r2SCAN+SOC predicts that the (010) surface of Ge3Se4 (C2/m) (5.6 Å film) has a calculated energy gap of 0.26 eV.
MACE-MPA-0 (machine-learned potential) predicts that an Y-for-Hf substitution in HfZr3STe7 (P3m1) (site fraction 1/4) (remark: doubtful: it includes the strain energy of another functional's geometry) has an energy of substitution of -0.52 eV.
GGA-PBEsol gives a Re-for-In substitution in Bi2Te3-type In2Te3 (site fraction 1/14) a N(E) within ~0.4 eV of EF of 0.387 states/eV per atom.
SCAN predicts that an As-for-N substitution in Ga4Al2N3P3 (R3) (site fraction 1/6) (remark: doubtful: it includes the strain energy of another functional's geometry) has an energy of substitution of 0.09 eV.
HSE gives a neutral vacant Al site (site 1 of 2) in In3Ga3Al2P8 (Pmm2) (64-atom cell, chemical potentials of the pure elements) (remark: doubtful: it includes the strain energy of another functional's geometry) an E_form of 6.11 eV.
r2SCANh gives a neutral Cs-on-K antisite in CsK2PdF5 (P4/mbm) (36-atom supercell) a calculated largest energy gap near the Fermi level of 4.000 eV and a calculated occupied-unoccupied gap of 4.000 eV.
r2SCAN+D3(BJ) predicts that Bi4Sb2SeTe8 (Cm) has an electron effective mass m* of 0.13 mₑ.
HSE gives the (100) face of HfZrTi2As2 (I4mm) (thickness t = 3.7 Å) a work function Φ of 3.71 eV.
HSE gives a neutral Na vacancy in FrNa2SbS4 (I-42m) (32-atom cell) a calculated largest energy gap near the Fermi level of 3.242 eV, a calculated occupied-unoccupied gap of 0.000 eV, a total spin moment ms of the cell of 1 μB and a largest local magnetic moment (spin contribution) of 0.113 μB.
r2SCAN+D3(BJ) predicts that a 2D sheet of GeSeTe (Pmm2) (2-layer) has an average nearest-neighbor distance ⟨dNN⟩ of 2.467 Å, a vertical height h between the lowest and highest atoms of 9.105 Å and a mean interlayer distance of 5.875 Å.
GGA-PBEsol predicts that a neutral vacant Te site (site 1 of 2) in La4InTe3 (I4/mmm) (32-atom supercell) has a N(E) within ~0.4 eV of EF of 0.612 states/eV per atom.
PBEsol+DMFT predicts that IrRhIn2 (Fm-3m) has a largest lasting magnetic moment of any d shell in the paramagnetic regime of 0.113 μB, a maximum instantaneous local moment of a d shell of 1.136 μB and a quasiparticle mass renormalization of 1.095.